Calculated properties

| Crystal | Symmetry | Functional | Silver 4d occupation number per atom | Silver 4d band centre (filled states only, Fermi level at zero) [eV] | Niobium 4d occupation number per atom | Niobium 4d band centre (filled states only, Fermi level at zero) [eV] | Tellurium 5s occupation number per atom | Tellurium 5s band centre (filled states only, Fermi level at zero) [eV] |
|---|---|---|---|---|---|---|---|---|
| AgNb2Te4 | Pm | r²SCAN+rVV10 | 9.9 | -4.31 | 4.3 | -2.09 | 1.8 | -11.31 |